Crystal  Symmetry  System  Theory  Result
CuLuS₂  Pnma  gap: HSE06, wavelength: 589, thickness: 500  r2SCAN+rVV10 with independent particles and HSE06's gap, at 589 nm  sub-direct-gap refractive index n(589 nm) 2.81; double refraction at 589 nm (if that is longer than the direct-gap wavelength) 0.169
Na₇NbSe₈Si  P4̄  -  G0W0@r2SCAN, before the exciton  computed QP gap E_g (G₀W₀, no e–h interaction) 3.33 eV
MgH2P2O5  I41  -  GGA-PBE  magnetic moment per atom 0.00 Bohr magnetons per atom
dilithium cyanamide  Pnnm  -  r2SCAN+rVV10  magnetic moment per atom 0.00 Bohr magnetons per atom
Cu₃KS₃  P6̄m2  -  r²SCAN  ΔE_f -0.50 eV/atom
zircon-type LuPO4  I41/amd  -  G0W0@r2SCAN  computed direct–fundamental quasiparticle gap difference (G₀W₀, electron–hole interaction neglected) 0.00 eV
MnFeIn2O6  Pc  -  r²SCAN  V/N 11.3 Å3/atom
Li2SnS3  C2/m  -  r²SCAN  ΔE_f -1.04 eV/atom
potassium hexafluorotantalate(V)  R3̄  -  r²SCAN  ΔE_f -3.51 eV/atom
AuKSb  Pmmn  -  r²SCAN  ΔE_f -0.50 eV/atom
AlMgSi  Pnma  -  r²SCAN  V/N 17.5 Å3/atom
CdCs₂Te₄Ti  I4̄2m  -  HSE  computed direct gap E_g^dir 2.32 eV